Simulation summary

Compound; System; Theory; Remark; Adsorption energy difference from the bare surface (positive if weaker) [eV]
I(ads) on Ru(0001) precovered by 1,3-cyclohexadiene at 1.9 molecules per nm²; 1.59 nm² cell, chd: 1,3-cyclohexadiene; rev-vdW-DF2; "this method missed its lab check on clean surfaces; the clean surface's cell may differ in width"; 0.12
SiH3(ads) on Cl-precovered Rh(211) with an Cl areal density of 5.6 × 10^14 cm⁻²; supercell area of 1.07 nm²; RPBE//rev-vdW-DF2; "the same calculation in rev-vdW-DF2 missed its lab check on clean surfaces; an adsorbed state may be short-lived; a bond is so stretched that an adsorbate may be little more than its pieces"; 0.79
H2O on iridium(111) with a Me-amd precoverage of 2.5 per nm²; 1.61 nm² cell, Me-amd: N,N'-dimethylacetamidinate; rev-vdW-DF2; "this method missed its lab check on clean surfaces; the clean surface's cell may differ in width; it binds differently on the clean surface"; -0.04
SiH3SiHSiH3 adsorbate on Ni/Si-terminated NiSi(111) with a preadsorbed dmap density of 1.9 nm⁻²; 1.54 nm² cell, dmap: 1-dimethylamino-2-propoxide; r2SCAN+rVV10//rev-vdW-DF2; "the same calculation in rev-vdW-DF2 missed its lab check on clean surfaces; the layer has a lower arrangement that the search missed; the clean surface's cell may differ in width"; 0.28